Calculated properties

crystal; space group; case; functional; largest principal refractive index at 1550 nm
trigonal Mg2In2S5 (magnesium indium sulfide); P-3m1; -; r2SCAN+rVV10 with the gap of HSE06, with independent particles; 2.46
Cu2MgGeSe4; I-4; -; r2SCAN with the gap of HSE06, with independent particles; 2.99
MgAl2SiN4; Pmn21; -; r2SCAN with the gap of HSE06, with independent particles; 2.00
hemimorphite (Zn4Si2O7(OH)2·H2O); -; -; r2SCAN with the gap of HSE06, with independent particles; 1.60
Cd4ZnSe5; I-4; -; r2SCAN with the gap of HSE06, with independent particles; 2.52
rhombohedral ScInTe3 (scandium indium telluride); R3m; -; r2SCAN with the gap of HSE06, with independent particles; 3.18
Cu2ZnSiSe4; Pmn21; -; r2SCAN with the gap of HSE06, with independent particles; 2.76
tetragonal Cu2InBSe4; I-4; -; r2SCAN with the gap of HSE06, with independent particles; 2.91
rhombohedral CaSb2Te4; R-3m; -; r2SCAN+rVV10 with the gap of HSE06, with independent particles; 4.60
tetragonal Al2CS; I-42d; -; r2SCAN with the gap of HSE06, with independent particles; 2.45
orthorhombic CZSiS; -; -; r2SCAN with the gap of HSE06, with independent particles; 2.54
defect chalcopyrite CdIn2Te4; I-4; -; r2SCAN with the gap of HSE06, with independent particles; 2.91
AgCuZnSnSe4; I-4; -; r2SCAN with the gap of HSE06, with independent particles; 3.11
HgCdTeS; I212121; -; r2SCAN+rVV10 with the gap of HSE06, with independent particles; 3.12
cubic Zn3BeS4 (zinc beryllium sulfide); P-43m; -; r2SCAN with the gap of HSE06, with independent particles; 2.29
tetragonal AgCuInGaTe4; I-4; -; r2SCAN with the gap of HSE06, with independent particles; 3.14
monoclinic Mg2HgTe3 (magnesium mercury telluride); Cc; -; r2SCAN with the gap of HSE06, with independent particles; 2.62
tetragonal CuGaSiSe4; I-4; -; r2SCAN with the gap of HSE06, with independent particles; 2.70
cubic Mg3ZnTe4 (magnesium zinc telluride); P-43m; -; r2SCAN with the gap of HSE06, with independent particles; 2.38
tetragonal Ga4SnSb2Te; I-42m; gap: HSE06, wavelength: 1550, height: 310; r2SCAN with the gap of HSE06, with independent particles; 3.88